Compound, Space group, Theory, E_form [eV atom⁻¹]
Y4PuSe5, "Immm, no. 71", r²SCAN, -2.0
Y2Ni3AuSn4, "P-4m2, no. 115", r²SCAN, -0.5
SrPtZn4, "P-6m2, no. 187", r²SCAN, -0.4
Ni2AsSe3, "P-3m1, no. 164", r2SCAN+rVV10, -0.3
Ca2Zn12Ga5, "R-3m, no. 166", r²SCAN, -0.2
Ba5Zn, "C2/m, no. 12", r²SCAN, -0.1
FeCo3Ga2, "P4/mmm, no. 123", r²SCAN, -0.2
RbGdSiSe4, "P21, no. 4", r2SCAN+rVV10, -1.4
LiSrPdAs2, "I-4m2, no. 119", r²SCAN, -1.0
NbNiRuRh, "Pmmm, no. 47", r²SCAN, -0.3
Ag4Au7Ga, "P-1, no. 2", r²SCAN, 0.0
CsRbHBr3, Cmcm, r2SCAN+rVV10, -1.4
Cu2AgSn4, "R-3m, no. 166", r²SCAN, 0.1
VFe4Au, "F-43m, no. 216", r²SCAN, 0.0
C5H11IN2OS, "P-1, no. 2", r2SCAN+rVV10, -0.3
TmCu4Ag, "F-43m, no. 216", r²SCAN, -0.3
La4AgZn3, "P4/mmm, no. 123", r²SCAN, -0.3
ScZr3Co2, Pmc21, r²SCAN, -0.1
RbCoBr2F, "P21/m, no. 11", r2SCAN+U+rVV10, -1.7
BaRu2Ga2C, "P4/mmm, no. 123", r²SCAN, -0.3
Pd2AgSi4, "R-3m, no. 166", r²SCAN, -0.1
ZrRhIr, "P63/mmc, no. 194", r²SCAN, -0.8
Rb2TlV2F7, "I4/mmm, no. 139", r2SCAN+U, -2.9
La2IrAgZn, "P21/m, no. 11", r²SCAN, -0.5
CaZn2Sn2, "C2/m, no. 12", r²SCAN, -0.3
Pd5Ag2Sb, I4/mmm, r²SCAN, -0.2
YMn2GeN, "Cmcm, no. 63", r²SCAN, -0.9
CaAlTaO5, C2/c, r²SCAN, -3.3
NiInSe2, "Cc, no. 9", r²SCAN, -0.4
C15H15N3O2, P-1, r2SCAN+rVV10, -0.1
LaGa3SnS7, "P21/c, no. 14", r²SCAN, -1.1
Y2Pt2Ga3, "C2/m, no. 12", r²SCAN, -1.0